DFT results

crystal; space group; method; max. phonon frequency [cm^-1]; average phonon frequency [cm^-1]; Debye temperature from the mean lattice vibrational frequency [K]; maximum phonon gap [cm^-1]; zero-point energy [meV atom⁻¹]; gravimetric heat capacity at constant volume (298 K) [J g⁻¹ K⁻¹]
Nb3Ni3C; Fd-3m; r2SCAN; 676; 235; 450; 304; 43.6; 0.328